- Al3AgSn (Cm), at 5 GPa: DFT-PBEsol DOS near E_F (about ±0.2 eV) 0.379 states/eV per atom